DFT results

Task: estimate the MGGAC result for a nanosheet of InBiSb2Te6 (space group Pm, monoclinic) (1L nanosheet) (remark: doubtful).
Answer: IP 5.4 eV

Q: What does HISS give for an Ag2MgGeS4(100) slab (space group I-4, tetragonal) (14.1-Å-thick slab)?
A: The IP is 7.2 eV.

Task: estimate the LDA result for an Al2Ga3P4Sb(010) slab (space group Cm, monoclinic) (3.9-Å-thick slab).
Answer: IP 5.6 eV

Q: What does HSE06 give for a slab cut parallel to the (110) plane of TiNaCs2Cl6 (slab thickness of about 11 Å)?
A: The IP is 5.7 eV.